Calculated properties

[r²SCAN+rVV10] a free-standing (111) film of 3 cation layers cut from polar orthorhombic (Pca21) HfO2, polar axis c, bare (remark: not checked against measurements; includes the effect of the field from its faces' net charge): surface excess energy per unit area relative to the parent crystal, averaged over both sides = 1.679 J/m2, E_rel (reference: bulk monoclinic P21/c) = 829.4 meV per cation